HfZrO4 [Pc], tungsten-for-hafnium substitution (WHf), net magnetization 1 μB (q = -3), 0 μB (q = -4) by r2SCAN meta-GGA (remark: one charge would lose its carrier to a band) => mass-weighted displacement ΔQ between the charge states (-3/-4) 7.20 amu^½ Å, largest displacement of an atom between the charge states (-3/-4) 0.45 Å
corundum (Al2O3), phosphorus-for-aluminum substitution (PAl), net magnetization 0 μB (q = +2), 1 μB (q = +1) by DD-r2SCAN (remark: one charge is never the lowest (negative U)) => mass-weighted displacement ΔQ between the charge states (+2/+1) 3.46 amu^½ Å, largest displacement of an atom between the charge states (+2/+1) 0.38 Å
monoclinic HfO2 [P21/c], pair made of the hydrogen interstitial and a fluorine-for-oxygen substitution (H_{i}–F_{O}), O site type: 3 × Hf at mean 2.08 Å, spin polarization 0 μB at q = 0 and 1 μB at q = -1 by HSE06 hybrid DFT (remark: one charge is never the lowest (negative U)) => mass-weighted displacement ΔQ between the charge states (0/-1) 2.35 amu^½ Å, largest displacement of an atom between the charge states (0/-1) 0.20 Å
Si, copper on a lattice site (CuSi), net magnetization 1 μB (q = 0), 0 μB (q = -1) by HSE06 hybrid DFT (remark: the spin is unsure) => mass-weighted displacement ΔQ between the charge states (0/-1) 2.96 amu^½ Å, largest displacement of an atom between the charge states (0/-1) 0.18 Å
O vacancy near the interface of SiO2 on a Si0.75Ge0.25(110) layer strained to the Si lattice, within a-SiO2, 4.7 Å beyond interface 2, first shell of 2 Si by HSE06 hybrid DFT (remark: one site in one model; a metastable level; this method missed its lab check; includes rebonding) => mass-weighted displacement ΔQ between the charge states (+2/+1) 8.1 amu^½ Å
beta-Si3N4 [P63/m], vacancy of N, on the N site with 3 Si neighbours at a mean 1.74 Å, net spin 0 μB at charge -1 and 1 μB at charge -2, in a metastable form at charge -2 by HISS => mass-weighted displacement ΔQ between the charge states (-1/-2) 1.32 amu^½ Å, largest displacement of an atom between the charge states (-1/-2) 0.18 Å
quartz (SiO2) [P3221], beryllium-for-silicon substitution (BeSi), net magnetization 0 μB (q = 0), 1 μB (q = -1) by HSE06 hybrid DFT (remark: the spin is unsure) => mass-weighted displacement ΔQ between the charge states (0/-1) 6.62 amu^½ Å, largest displacement of an atom between the charge states (0/-1) 0.72 Å
wurtzite GaN [P63mc], Pd on Ga's site, net spin 3 μB at charge 0 and 2 μB at charge -1 by r2SCAN meta-GGA => mass-weighted displacement ΔQ between the charge states (0/-1) 1.45 amu^½ Å, largest displacement of an atom between the charge states (0/-1) 0.17 Å
monoclinic ZrO2 [P21/c], mercury-for-zirconium substitution (HgZr), net magnetization 0 μB (q = +2), 1 μB (q = +1) by r2SCAN meta-GGA => mass-weighted displacement ΔQ between the charge states (+2/+1) 2.49 amu^½ Å, largest displacement of an atom between the charge states (+2/+1) 0.14 Å
4H-SiC [P63mc], pair made of the hydrogen interstitial and a carbon antisite on the silicon site (H_{i}–C_{Si}), at a cubic (k) Si lattice site, total spin moment 1 μB in the 0 charge state and 0 μB in the -1 charge state by DD-r2SCAN => mass-weighted displacement ΔQ between the charge states (0/-1) 1.04 amu^½ Å, largest displacement of an atom between the charge states (0/-1) 0.37 Å
InGaZnO4 [P2/m], pair made of the hydrogen interstitial and a zinc antisite on the gallium site (H_{i}–Zn_{Ga}), ordered cation arrangement, net magnetization 1 μB (q = +1), 0 μB (q = 0) by HISS => mass-weighted displacement ΔQ between the charge states (+1/0) 3.45 amu^½ Å, largest displacement of an atom between the charge states (+1/0) 0.32 Å
O-vacancy defect near the interface of an amorphous Al2O3 film on amorphous InGa3Zn2O8, within a-Al2O3, 5.2 Å beyond interface 1, first shell of 4 Al by HSE06 hybrid DFT (remark: one site in one model; one charge is only metastable; a lower structure may be missing; this method missed its lab check; includes rebonding) => mass-weighted displacement ΔQ between the charge states (+2/0) 9.0 amu^½ Å
hydrogen interstitial close to the amorphous Al2O3/amorphous InGaZn4O7 interface, 4.5 Å deep in the amorphous Al2O3 measured from interface #1, number of bonds: 1 to O for charge +1 e, 2 to Al for charge -1 e by HSE06 hybrid DFT (remark: one site in one model; one charge is only metastable; this method missed its lab check; includes rebonding) => mass-weighted displacement ΔQ between the charge states (+1/-1) 10.9 amu^½ Å
beta-Ga2O3, nitrogen interstitial (N_{i}), net magnetization 2 μB (q = +1), 1 μB (q = 0), metastable geometry for q = +1 by HISS => mass-weighted displacement ΔQ between the charge states (+1/0) 2.65 amu^½ Å, largest displacement of an atom between the charge states (+1/0) 0.22 Å